Computed values

We ran GGA-PBEsol on the (001) surface of WPt2Ni2 (C2/m) (8.6 Å film) and found that its surface energy is 2.76 J/m2. When LiInSe2 (I41/amd, tetragonal) is calculated with GGA-PBEsol, the shear modulus (Hill average) is 28.96 GPa, the Young's modulus (Hill average) is 71.23 GPa, the elastic constant C11 is 100.9 GPa, the elastic constant C12 is 23.91 GPa, the elastic constant C13 is 21.20 GPa and the elastic constant C33 is 68.00 GPa. When Co4Pd3Pt3Ni2 (P1, triclinic) is calculated with EAM (force field), the bulk modulus is 211 GPa. We ran r²SCAN on Ge on the B site in BaB2VO6 (R-3, rhombohedral) (1 in 8) and found that its lattice constant a is 4.988 Å, its lattice constant c is 17.15 Å, its mean distance from the doped site to its 3 nearest neighbours is 1.777 Å and its change in volume per atom is 4.529 %. We ran PET-MAD-S 1.6 (machine-learned potential) on MgLaCuAsP (Cm, monoclinic) and found that its transverse speed of sound in a polycrystal is 2.847 km/s and its elastic Debye temperature is 338.6 K. We ran TM on neutral Se on the Te site (site 2 of 3) in Pb4SeTe3 (Pm, monoclinic) (32-atom cell, from the pure elements) (remark: doubtful: it includes the strain energy of another functional's geometry) and found that its formation energy is -0.18 eV. When the Mg2PdAu6 (010) surface (C2/m, monoclinic) (5.9 Å film) is calculated with HSE (remark: doubtful: it includes the strain energy of another functional's geometry), the surface energy is 1.16 J/m2. When the AgBiOSe (101) surface (P4/nmm, tetragonal) (3.7 Å film) is calculated with HSE, the mean distance to the nearest neighbour is 2.371 Å, the distance between the film's outermost nuclei is 1.926 Å and the shortest distance between two atoms is 2.070 Å. We ran r²SCAN on neutral interstitial O in PtPd4Ni4 (I4/mmm, tetragonal) (27-atom cell) and found that its density of states within about 0.4 eV of the Fermi level is 0.843 states/eV per atom, its spin polarisation near the Fermi level is -65.36 %, its net spin moment of the cell is 17.08 μB and its largest spin moment on one atom is 1.111 μB. When Fe5As (Cmmm, orthorhombic) is calculated with PET-OMat-S (machine-learned potential) (remark: without LO-TO splitting), the highest zone-center phonon frequency is 296 cm-1. We ran DFT-LDA on the MoSi2 (001) surface (Pnma, orthorhombic) (8.4 Å film) and found that its work function is 4.07 eV. In experiments on MoSi2 (I4/mmm), the work function is 4.5 eV. When the NiCu2Al3 (110) surface (P4/mmm, tetragonal) (10.4 Å film) is calculated with GGA-PBEsol, the theoretical band gap is 0.00 eV. We ran HSE on Cr substituting for Zn in chalcopyrite ZnGeP2 (I-42d) (1 in 8) (remark: doubtful: it includes the strain energy of another functional's geometry) and found that its substitution energy is 1.07 eV. We ran HSE on Ag on the Au site (14-fold site) in BaAu8Cu4 (C2/m, monoclinic) (1 in 16) and found that its density of states within about 0.4 eV of the Fermi level is 0.201 states/eV per atom. We ran PET-OMat-S (machine-learned potential) on Mo3Ag (Cmmm, orthorhombic) (remark: without LO-TO splitting) and found that its highest zone-center phonon frequency is 238 cm-1. When Ca4GaP (P4/mmm, tetragonal) is calculated with GGA-PBEsol, the density of states within about 0.4 eV of the Fermi level is 0.505 states/eV per atom. When In substituting for Sn (site 2 of 2) in Ag2Sn3Se8 (C2/m) (1 in 6) is calculated with BEEF-vdW, the substitution energy is 0.20 eV. We ran B3PW91 on S on the Cl site in BaO6Cl2 (Fdd2, orthorhombic) (1 in 8) (remark: doubtful) and found that its theoretical widest gap near the Fermi level is 3.427 eV. We ran PET-OMat-S (machine-learned potential) on Fe3PtNi3 (I4mm) (remark: doubtful: it relaxed to a cell whose proportions differ from the given one's by over 8%) and found that its formation energy is -0.04 eV/atom. We ran r2SCAN+SOC on the Sr2NbN3 (001) surface (C2/c, monoclinic) (12.5 Å film) (remark: doubtful: it includes the strain energy of another functional's geometry) and found that its surface energy is 0.97 J/m2. We ran GGA-PBEsol on Cu on the Pd site in Nb6VPd (I4/mmm, tetragonal) (1 in 4) and found that its substitution energy is 1.04 eV. We ran GGA-PBEsol on Ga on a lattice site in hcp Ru (1 in 36) and found that its density of states within about 0.4 eV of the Fermi level is 0.822 states/eV per atom. When Au substituting for Zr (8-fold site) in Mn5Si3-type Zr5Si3 (P63/mcm) (1 in 20) is calculated with r²SCAN, the lattice constant a is 7.978 Å, the lattice constant c is 5.568 Å, the mean distance from the doped site to its 8 nearest neighbours is 2.850 Å and the change in volume per atom is -0.541 %. When a neutral B interstitial in NbPdCu4 (F-43m) (24-atom cell) is calculated with TASK, the density of states within about 0.4 eV of the Fermi level is 0.420 states/eV per atom. We ran GGA-PBEsol on TiIn3 (I4/mmm, tetragonal) and found that its lowest optical phonon at the zone centre (negative if imaginary) is 82.73 cm⁻¹. When calcite CaCO3 (R-3c) is calculated with HSE, the theoretical widest gap near the Fermi level is 7.122 eV and the theoretical gap between filled and empty levels is 7.122 eV. When a neutral Ga vacancy defect (site 1 of 3) in a sheet of InGa3Se4 (32-atom cell) is calculated with r²SCAN, the height between the outermost atoms is 5.075 Å, the mean outward shift of the defect site's first shell of neighbours is -0.553 Å and the largest shift of a host atom is 1.192 Å. We ran AM05 on HgGa4As4S (R3m) and found that its hole mass (harmonic mean over directions) is 0.065 m_e. When Sb on the S site in BaPdS2 (Cmcm, orthorhombic) (1 in 16) is calculated with TASK, the net spin moment of the cell is 0.999 μB and the largest spin moment on one atom is 0.339 μB. We ran HSE on the (001) surface of BaTiO3 (P21/m) (18.9 Å film) and found that its mean distance to the nearest neighbour is 1.979 Å, its distance between the film's outermost nuclei is 16.84 Å and its shortest distance between two atoms is 1.711 Å. When N on the O site (site 2 of 7) in BaCdP2O7 (P-1, triclinic) (1 in 28) is calculated with r²SCAN, the theoretical gap between filled and empty levels is 1.307 eV. We ran r²SCAN on the (010) surface of Al2Si2O7 (P21/c) (14.0 Å film) and found that its ionization energy is 8.21 eV.